DFT results

| Compound | Space group | Case | Functional | Remark | Defect formation energy [eV] |
|---|---|---|---|---|---|
| La8Sn5P | I-4 | neutral La vacancy (9-fold site), 28-atom cell, from the pure elements | MACE-MPA-0 (machine-learned potential) | - | 2.26 |
| CrAlSe3 | Cmc21 | neutral Al vacancy, 30-atom cell, from the pure elements | HSE06 | doubtful: it includes the strain energy of another functional's geometry | 4.80 |
| K2NbSnO6 | Fm-3m | neutral Nb vacancy, 40-atom cell, from the pure elements | HSE06 | doubtful: it includes the strain energy of another functional's geometry | 23.80 |
| V6CrGe | Pm-3 | neutral H interstitial, 32-atom cell, from the pure elements | HSE06 | doubtful: it includes the strain energy of another functional's geometry | -0.40 |